DFT results

Compound	Symmetry	Case	Theory	Remark	Surface energy γ [J/m²]	lab value
rhombohedral Ta3C2(10-11) surface	R-3c	4.5 Å film	PET-OMAD-S (machine-learned potential)	-	3.39	-
monoclinic SrN(001) surface	C2/m	19.9 Å film	GGA-PBEsol	-	0.56	-
trigonal AuIn2SnBi(11-20) surface	P3m1	6.8 Å film	r²SCAN	-	0.49	-
ZrNb2Mo2	Cmcm	(001) surface, 9.3 Å film	HSE	doubtful: it includes the strain energy of another functional's geometry	2.33	-
hexagonal In(10-11) surface	P63/m	8.2 Å film	PET-OMat-S (machine-learned potential)	-	0.26	In (I4/mmm): mean surface energy = 0.6 J/m²
monoclinic Ca3Ni2Ga3(010) surface	C2/m	8.2 Å film	r²SCAN	-	1.20	-
monoclinic NiSiO3(001) surface	C2/c	9.7 Å film	HSE	doubtful: the cells may differ in a second way, such as a distortion that only some of them made, so their differences needn't come from the stated change	1.17	-
rhombohedral VMo4(0001) surface	R-3m	17.9 Å film	GGA-PBEsol	-	3.49	-
monoclinic Sr4Sn2Bi5(001) surface	P2/m	9.9 Å film	r2SCAN+SOC	-	0.46	-
tetragonal BaMnFeAs2(100) surface	I-4m2	7.9 Å film	HSE03	doubtful: it includes the strain energy of another functional's geometry	0.77	-
rhombohedral Ti2InN(11-20) surface	R-3m	6.1 Å film	PET-OMat-S (machine-learned potential)	-	1.73	-
tetragonal NbV4Pt5(110) surface	P4/mmm	7.6 Å film	MACE-MPA-0 (machine-learned potential)	-	2.36	-
LaSeCl	Pnma	(100) surface, 18.8 Å film	SevenNet-l3i5 (machine-learned potential)	-	0.57	-
monoclinic AlNbO4	C2/m	(110) surface, 7.2 Å film	rVV10	doubtful: it includes the strain energy of another functional's geometry	0.94	-
tetragonal La5NS4(110) surface	I4/mmm	5.7 Å film	HSE	doubtful: it includes the strain energy of another functional's geometry	0.54	-
hexagonal FeB4(10-10) surface	P63/mmc	4.9 Å film	GGA-PBEsol	-	2.30	-